Simulation summary

DFT (PBE) run on ScInGa2O6 (R3) (remark: doubtful: it includes the strain energy of another functional's geometry) finished: enthalpy of formation = -2.11 eV/atom
DFT (PBEsol) run on TaMoCo4 (P-6m2) finished: enthalpy of formation = -0.15 eV/atom
DFT (PBEsol) run on AlNb₄VN₆ (No. 156) finished: enthalpy of formation = -1.19 eV/atom
SevenNet-0 (machine-learned potential) run on Nb2SC (Imm2) finished: enthalpy of formation = -0.58 eV/atom
r2SCAN meta-GGA run on Ba₂CaSn₃O₉ (No. 164) finished: enthalpy of formation = -2.41 eV/atom
MACE-MPA-0 (machine-learned potential) run on Zr₂GaBiTe₂ (No. 115) finished: enthalpy of formation = -0.66 eV/atom
DFT (PBEsol) run on VFeB8 (P2/m) finished: enthalpy of formation = -0.31 eV/atom
r2SCAN meta-GGA run on D019 Mg₃Al finished: enthalpy of formation = 0.01 eV/atom
DFT-LDA run on NbWS₃Se (No. 156) (remark: doubtful: it includes the strain energy of another functional's geometry) finished: enthalpy of formation = -1.14 eV/atom
PBE+U run on Rb₂NiSi₂O₆ (No. 20) finished: enthalpy of formation = -2.58 eV/atom
DFT (PBE) run on Zr₅CN₄ (No. 12) finished: enthalpy of formation = -1.82 eV/atom
SCAN run on MnCdO₂ (No. 123) (remark: not the ground state; doubtful: it includes the strain energy of another functional's geometry) finished: enthalpy of formation = -1.50 eV/atom
SevenNet-l3i5 (machine-learned potential) run on LiAg₂ (No. 10) finished: enthalpy of formation = -0.16 eV/atom
PET-OMat-S (machine-learned potential) run on SnPtS2Se2 (P3m1) (remark: doubtful: it includes the strain energy of another functional's geometry) finished: enthalpy of formation = -0.37 eV/atom
DFT (PBEsol) run on K₃Br₂I (No. 187) finished: enthalpy of formation = -1.74 eV/atom
DFT (PBEsol) run on YScAl₂N₄ (No. 5) finished: enthalpy of formation = -1.48 eV/atom
DFT (PBE) run on Pr2Cu9Mn3As7 (Pm) finished: enthalpy of formation = -0.32 eV/atom
SevenNet-l3i5+D3(BJ) (machine-learned potential) run on SnO2 (P-3m1) finished: enthalpy of formation = -1.56 eV/atom; vs experiment: SnO2 (rutile, P42/mnm): formation enthalpy -138.8 kcal/mol
DFT-LDA run on AlBP₂ (No. 164) finished: enthalpy of formation = 0.03 eV/atom
DFT (PBEsol) run on TiPbPBr, isolated sheet finished: enthalpy of formation = -0.64 eV/atom
DFT (PBE) run on YIn₂N₃ (No. 164) finished: enthalpy of formation = -0.37 eV/atom
PET-OMat-S (machine-learned potential) run on Mn2Sb (P4/nmm) (remark: not the ground state) finished: enthalpy of formation = 0.06 eV/atom; vs experiment: formation enthalpy -7.8 kcal/mol (298 K)
DFT (PBEsol) run on TlAlF₄ (No. 123) finished: enthalpy of formation = -2.99 eV/atom
DFT (PBE) run on CuGaAsCl (I212121) finished: enthalpy of formation = -0.27 eV/atom